At the Stillinger-Weber (force field) level, CdZnSeTe (P3m1, trigonal) (biaxial ε_∥ = +0.5%, (0001) plane) shows a strain energy of 0.419 meV/atom and a half-trace of the in-plane stress tensor (compression negative) of 0.480 GPa.

According to PET-MAD-S 1.6+D3(BJ) (machine-learned potential), 24R-carborundum (R3m, rhombohedral) (-1.5% biaxial strain parallel to (0001), zero out-of-plane strain) has a strain energy of 8.476 meV/atom and a half-trace of the in-plane stress tensor (compression negative) of -9.144 GPa.

According to PET-OMat-S (machine-learned potential), WMo6CrN8 (Pm, monoclinic) (+2% biaxial strain parallel to (001), zero out-of-plane strain) has a strain energy of 17.92 meV/atom and a half-trace of the in-plane stress tensor (compression negative) of 13.84 GPa.

According to PBEsol, In6PNAs4 (Pmm2, orthorhombic) (biaxial ε_∥ = +2.4%, (001) plane) has a strain energy of 6.687 meV/atom and a half-trace of the in-plane stress tensor (compression negative) of 1.767 GPa.

According to PET-OMat-S (machine-learned potential), SnGe3 (P3m1, trigonal) (biaxial ε_∥ = +0.8%, (0001) plane) has a strain energy of 1.199 meV/atom and a half-trace of the in-plane stress tensor (compression negative) of 0.879 GPa.

At the PBEsol level, a free-standing 2D crystal of germanium disulphide (GeS2) (uniaxial ΔL/L_0 = -1.5% along the in-plane direction orthogonal to a shortest lattice vector) shows a strain energy of 2.738 meV/atom and a σ_2D (uniaxial, tensile positive) of -1.280 N/m.

According to MEAM (force field), bcc elemental iron (+1.5% strain applied along the [110] axis) has a strain energy of 1.899 meV/atom and a longitudinal stress in uniaxial tension (+) or compression (−) of 3.453 GPa.

At the PET-MAD-S 1.6 (machine-learned potential) level, Hf2Zr3TiN6 (Cm, monoclinic) (biaxial ε_∥ = +1%, (001) plane) shows a strain energy of 3.128 meV/atom and a half-trace of the in-plane stress tensor (compression negative) of 4.280 GPa.

At the PBE level, CsRb3H4 (Pm-3m, cubic) (+1.5% strain applied along the [110] axis) shows a strain energy of 0.110 meV/atom and a longitudinal stress in uniaxial tension (+) or compression (−) of 0.275 GPa.

According to PBE+D3(BJ), trigonal elemental selenium (P3221, trigonal) (biaxial ε_∥ = +1.2%, (11-20) plane) has a strain energy of 1.541 meV/atom and a half-trace of the in-plane stress tensor (compression negative) of 0.878 GPa.

At the PET-OMat-S (machine-learned potential) level, zinc-blende boron monophosphide (F-43m, cubic) (-1.5% strain applied along the [111] axis) shows a strain energy of 3.254 meV/atom and a longitudinal stress in uniaxial tension (+) or compression (−) of -5.841 GPa.

At the SevenNet-l3i5 (machine-learned potential) level, CaPd2As2 (I4/mmm, tetragonal) (+3% biaxial strain parallel to (001), zero out-of-plane strain) shows a strain energy of 16.88 meV/atom and a half-trace of the in-plane stress tensor (compression negative) of 4.351 GPa.

According to PET-OMat-S (machine-learned potential), hafnium zirconate (HfZrO4) (P21/m, monoclinic) (-1% strain applied along the [100] axis) has a strain energy of 0.938 meV/atom and a longitudinal stress in uniaxial tension (+) or compression (−) of -2.678 GPa.

At the EAM (force field) level, FeCo6Pt7 (P4/mmm, tetragonal) (biaxial ε_∥ = -0.5%, (001) plane) shows a strain energy of 0.332 meV/atom and a half-trace of the in-plane stress tensor (compression negative) of -0.830 GPa.

At the MACE-MPA-0 (machine-learned potential) level, Ta5Nb5Si6 (I-4, tetragonal) (biaxial ε_∥ = +2.4%, (001) plane) shows a strain energy of 22.39 meV/atom and a half-trace of the in-plane stress tensor (compression negative) of 8.942 GPa.

At the PET-OMAD-S+D3(BJ) (machine-learned potential) level, InGaS2 (P-6m2) (-3.6% uniaxial strain along [0001]) shows a strain energy of 4.753 meV/atom and a longitudinal stress in uniaxial tension (+) or compression (−) of -2.030 GPa.

At the rigid-ion Morse (force field) level, Sn3GeO8 (I-42m, tetragonal) (biaxial ε_∥ = +1.2%, (001) plane) shows a strain energy of 5.200 meV/atom and a half-trace of the in-plane stress tensor (compression negative) of 6.072 GPa.

According to non-SCC DFTB (tight binding), orthorhombic tridymite (SiO2) (C2221) (+4.5% uniaxial strain along [010]) has a strain energy of 7.906 meV/atom and a longitudinal stress in uniaxial tension (+) or compression (−) of 4.556 GPa.

At the PBEsol level, Y2Sc3N5 (C2/m) (+2% biaxial strain in the (100) plane) shows a strain energy of 12.41 meV/atom and a half-trace of the in-plane stress tensor (compression negative) of 7.873 GPa.

According to PET-OMat-S (machine-learned potential), YInAlGaO6 (R3, rhombohedral) (+1% biaxial strain parallel to (0001), zero out-of-plane strain) has a strain energy of 3.069 meV/atom and a half-trace of the in-plane stress tensor (compression negative) of 4.370 GPa.

At the MACE-MPA-0 (machine-learned potential) level, AlIn3Sb2Bi2 (Fmm2, orthorhombic) (uniaxial strain ∥ [010]: +2%, transverse dimensions constant) shows a strain energy of 1.475 meV/atom and a longitudinal stress in uniaxial tension (+) or compression (−) of 0.738 GPa.

According to rigid-ion Morse (force field), Ti3SiO8 (P2/m) (-3.6% biaxial strain in the (001) plane) has a strain energy of 37.86 meV/atom and a half-trace of the in-plane stress tensor (compression negative) of -17.59 GPa.

According to GFN1-xTB (tight binding), TiVCN (P4/mmm, tetragonal) (+1% strain applied along the [001] axis) has a strain energy of 1.094 meV/atom and a longitudinal stress in uniaxial tension (+) or compression (−) of 3.398 GPa.

According to PET-MAD-S 1.6 (machine-learned potential), In2GaTe2Se (Immm, orthorhombic) (-3% strain applied along the [010] axis) has a strain energy of 6.635 meV/atom and a longitudinal stress in uniaxial tension (+) or compression (−) of -2.726 GPa.

At the GFN1-xTB (tight binding) level, Si4Ge3Sn (Pm) (-0.75% biaxial strain in the (100) plane) shows a strain energy of 1.369 meV/atom and a half-trace of the in-plane stress tensor (compression negative) of -1.240 GPa.

At the SevenNet-l3i5+D3(BJ) (machine-learned potential) level, HfSn2SiO8 (Cmm2, orthorhombic) (-0.75% strain applied along the [010] axis) shows a strain energy of 0.884 meV/atom and a longitudinal stress in uniaxial tension (+) or compression (−) of -3.386 GPa.

At the PBE level, SnGeSi2O8 (Cmm2, orthorhombic) (-2% strain applied along the [100] axis) shows a strain energy of 5.138 meV/atom and a longitudinal stress in uniaxial tension (+) or compression (−) of -8.521 GPa.

According to rigid-ion Morse (force field), zinc metasilicate (ZnSiO3) (Cm, monoclinic) (biaxial ε_∥ = -1%, (001) plane) has a strain energy of 2.238 meV/atom and a half-trace of the in-plane stress tensor (compression negative) of -3.586 GPa.

According to CHGNet 0.3.0 (machine-learned potential), HfTaSi (Amm2) (+3% uniaxial strain along [010]) has a strain energy of 3.729 meV/atom and a longitudinal stress in uniaxial tension (+) or compression (−) of 2.284 GPa.

According to PBEsol, HfSiC2 (P63mc, hexagonal) (biaxial ε_∥ = -1.6%, (0001) plane) (remark: doubtful) has a strain energy of 5.934 meV/atom.

According to LDA, In4PAs2Sb (Pm) (-2% uniaxial strain along [010]) has a strain energy of 2.778 meV/atom and a longitudinal stress in uniaxial tension (+) or compression (−) of -1.568 GPa.

At the GFN1-xTB (tight binding) level, HfZrTi2Se8 (C222, orthorhombic) (biaxial ε_∥ = -1.5%, (010) plane) shows a strain energy of 5.400 meV/atom and a half-trace of the in-plane stress tensor (compression negative) of -2.272 GPa.